Calculated properties

At the r²SCAN level, stannite-type Cu2GeTe4Zn (-4.5% uniaxial deformation along [110], cell otherwise fixed) shows a mean distance to the closest neighbouring atom of 2.539 Å, a minimum distance from Ge to its nearest neighbors of 2.603 Å and a maximum first-shell bond length around germanium of 2.624 Å. According to r²SCAN, NbVFe [Imma] (+2.4% biaxial strain in the (010) plane, other dimensions held) (remark: doubtful) has a mean distance to the closest neighbouring atom of 2.591 Å, a minimum distance from Nb to its nearest neighbors of 2.843 Å and a maximum first-shell bond length around niobium of 3.060 Å.